Computed values

| crystal | space group | functional | remark | formation energy [eV/atom] |
|---|---|---|---|---|
| Ge$_5$Si$_7$ | Pmm2, #25 | DFT-LDA | - | 0.02 |
| Rh$_5$Pd$_3$Mo | Imm2, #44 | MACE-MPA-0 (machine-learned potential) | - | -0.05 |
| ordered In$_{0.75}$Ga$_{0.25}$Te | R$\bar{3}$m, #166 | r²SCAN | - | -0.35 |
| IrBaO$_2$ | Cmcm, #63 | LAK | doubtful: it includes the strain energy of another functional's geometry | -1.83 |